First-principles data

We ran DFT-HSE06 on triclinic GaSc₇La₈O₂₄ [No. 2] and found that its computed band gap with spin-orbit coupling is 5.95 eV, its density is 5.97 g/cm³ and its energy above competing phases is 10 meV/atom.
We ran r²SCANh on Y3Bi8ScTa4O28 [P2/m] and found that its computed band gap with spin-orbit coupling is 2.94 eV, its density is 8.35 g/cm³ and its energy above competing phases is 67 meV/atom.
When In2S3 (I41/amd) is measured, the band gap is 2.1 eV and the density is 4.63 g/cm³. When beta-diindium trisulfide is calculated with DFT-HSE06, the computed band gap with spin-orbit coupling is 1.90 eV, the density is 4.51 g/cm³ and the energy above competing phases is -40 meV/atom.
We ran r²SCANh on monoclinic Ag₄₀YSb₇S₃₂ [No. 8] and found that its computed band gap with spin-orbit coupling is 1.47 eV, its density is 6.10 g/cm³ and its energy above competing phases is 25 meV/atom.
When rhombohedral TaCd₁₆Bi₈Sb₇O₄₈ [No. 146] is calculated with r²SCANh, the computed band gap with spin-orbit coupling is 3.03 eV, the density is 7.99 g/cm³ and the energy above competing phases is 35 meV/atom.
We ran HSE06+D3 on monoclinic TlSb₁₅Br₄₈ [No. 8] and found that its computed band gap with spin-orbit coupling is 2.89 eV, its density is 4.70 g/cm³ and its energy above competing phases is 15 meV/atom.
When tetragonal Al₇Zn₁₆Ag₈BO₃₂ [No. 121] is calculated with r²SCANh, the computed band gap with spin-orbit coupling is 1.58 eV, the density is 5.76 g/cm³ and the energy above competing phases is 87 meV/atom.
When V15Si8O52(AsO4) [R3] is calculated with DFT-HSE06, the computed band gap with spin-orbit coupling is 3.90 eV.
We ran r²SCANh on cubic ordered Mg₁.₈₇₅Hg₀.₁₂₅C [No. 216] and found that its computed band gap with spin-orbit coupling is 1.68 eV, its density is 3.41 g/cm³ and its energy above competing phases is 273 meV/atom.
When Dy12Ge5S28 [P1] is calculated with DFT-HSE06 (remark: 4f levels left out), the computed band gap with spin-orbit coupling is 1.89 eV.
When monoclinic Ba₂₄Sc₂₃O₆₀As [No. 6] is calculated with DFT-HSE06, the computed band gap with spin-orbit coupling is 3.28 eV.
We ran HSEsol on monoclinic ordered Mg₀.₉₃₇₅Hg₀.₀₆₂₅Te₀.₅S₀.₅ [No. 5] and found that its computed band gap with spin-orbit coupling is 2.77 eV, its density is 3.51 g/cm³ and its energy above competing phases is 74 meV/atom.
When tetragonal Zn₄Cd₁₁SrS₁₆ [No. 121] is calculated with r²SCANh, the computed band gap with spin-orbit coupling is 2.39 eV, the density is 4.48 g/cm³ and the energy above competing phases is 48 meV/atom.
We ran DFT-HSE06 on trigonal Mg₃₂Bi₁₅AsO₇₂ [No. 143] and found that its computed band gap with spin-orbit coupling is 2.87 eV.
We ran HSEsol on triclinic SnCd₇Mg₈Te₈Se₈ [No. 1] and found that its computed band gap with spin-orbit coupling is 1.35 eV, its density is 4.71 g/cm³ and its energy above competing phases is 103 meV/atom.
We ran r²SCANh on monoclinic Zn₂₄Hg₇CaS₃₂ [No. 8] and found that its computed band gap with spin-orbit coupling is 2.49 eV, its density is 4.97 g/cm³ and its energy above competing phases is 27 meV/atom.